DFT results

formula & space group & theory & result \\
\hline
indium aluminum antimonide InAl2Sb3 & I-4m2, #119 & LDA & elastic stiffness constant C33 78.39 GPa; elastic stiffness constant C44 35.75 GPa; Poisson's ratio from the Hill-averaged bulk and shear moduli 0.279; HV (empirical estimate) 4.221 GPa; speed of sound (longitudinal, polycrystalline) 4.322 km/s; vt (polycrystal) 2.393 km/s \\
GeSi4C4Sn & P3m1, #156 & GFN1-xTB (tight binding) & elastic stiffness constant C33 334.8 GPa; elastic stiffness constant C44 60.06 GPa \\
hcp technetium & - & PBE & elastic stiffness constant C33 541.3 GPa; elastic stiffness constant C44 135.4 GPa; polarization-averaged intraband plasma energy 8.078 eV; Drude ħω_p (ab-plane component) 7.490 eV; c-axis Drude plasma frequency 9.141 eV; direction-averaged ρλ 4.912 10⁻¹⁶ Ω m² \\
barium oxide Ba2O3 & I41md, #109 & PBE+D3 & elastic stiffness constant C33 110.5 GPa; elastic stiffness constant C44 18.52 GPa; Poisson's ratio from the Hill-averaged bulk and shear moduli 0.312; speed of sound (longitudinal, polycrystalline) 4.060 km/s; vt (polycrystal) 2.123 km/s; Debye characteristic temperature from elastic data 262.0 K \\